Computed values

Compound & System & Functional & Remark & Length of each of the 2 shortest O–Ge contacts, counting neighbors of O and of its unrelaxed position [Å] & Interatomic distance from O to its 3rd nearest Ge among the neighbours of O and of its original site [Å] & Oxygen–germanium separation for the 4th closest Ge in the combined coordination environment of O and its unrelaxed site [Å] & d(O–Ge) for the 5th–6th nearest Ge atoms among those neighbouring O or its original site [Å] \\
\hline
germanium-I & substitutional O dopant, charge -2, O relaxed off the site, like an interstitial beside a vacancy & r2SCAN & rough, as its electronic state depends on the k-points & 1.83 & 2.88 & 3.07 & 3.22 \\